Crystal  System  Functional  Remark  Barrier for a neighbouring Ni atom to hop in [eV]
a vacancy of Ni in amorphous Zr61Ni39  mean over sites  PBEsol on r2SCAN geometries  not checked against measurements; a learned potential made the glass; only 2 sites gave a value; sites were chosen for an easy hop of the host's atom  0.26
Ni vacancy in amorphous Ni$_{60}$Nb$_{40}$  site-averaged  PBEsol on r2SCAN geometries  not checked against measurements; a learned potential made the glass; only 2 sites gave a value; sites were chosen for an easy hop of the host's atom  0.30